Simulation summary

near-interface O vacancy in the nitrided SiO2/4H-SiC system on the polar (0001) and (000-1) faces, 0.6 Å into the amorphous SiO2 from interface 2, the C face, (000-1), of 4H-SiC against nitrided SiO2, at a site bonded to 1 C + 1 Si by TASK (remark: one site in one model; the same calculation in HSE06 missed its lab check) → effective correlation energy U_eff at charge state -1 -1.45 eV
defect of charge +2 consisting of holes self-trapped as a peroxide in a loosely packed amorphous InGaZnO4 network of density 5.24 g/cm³, on atoms within a few Å of an O site at the top of the valence band, originally bonded to Ga at 1.88 Å, Zn at 1.90 Å, In at 2.06 Å by HSE06 (relaxed in HSE06) (remark: a learned potential made the glass; not checked against measurements, and a related check on crystals missed; one site in one model) → U_eff -0.31 eV
substitutional N at the O site in a-InGaZnO with In:Ga:Zn = 2:1:2, at an O site originally bonded to Ga at 1.78 Å, Ga at 1.91 Å, In at 2.15 Å by DFT-HSE06 (remark: a learned potential made the glass; not checked against measurements, and a related check on crystals missed; a single hole may be bound too weakly; one site in one model) → U_eff 0.09 eV
interstitial O in non-crystalline In-Ga oxide of metal ratio In:Ga = 2:1, at a site where it rests at charge 0 as a peroxide ion, with O bonded to Ga at 1.90 Å, In at 2.28 Å, and O bonded to Ga at 1.89 Å, In at 2.48 Å by DD-PBE0 (remark: a learned potential made the glass; not checked against measurements, and a related check on crystals missed; a single hole may be bound too weakly; one site in one model; a lower form of another sort isn't counted) → U_eff -0.85 eV
hydrogen interstitial close to the amorphous Al2O3/amorphous InGa3Zn2O8 interface, 5.7 Å into the amorphous Al2O3 from interface 2, bonded to 1 O at charge +1, bonded to 2 Al at charge -1 by DFT-r2SCAN (remark: one site in one model; its depth differs with its charge; the same calculation in HSE06 missed its lab check) → effective correlation energy U_eff at charge state 0 -3.19 eV